Simulation summary

According to r²SCAN+rVV10, LaSr3Te4 [Cmmm] has a volume of 35.8 Å³/atom.

According to r2SCAN meta-GGA, Cs2TeO2F4 [C2/m] has a volume of 19.4 Å³/atom.

At the r2SCAN meta-GGA level, AlPtRh [Pnma] shows a volume of 14.0 Å³/atom.

At the r²SCAN+U+rVV10 level, NpCu2I6 [C2/m] shows a volume of 37.4 Å³/atom.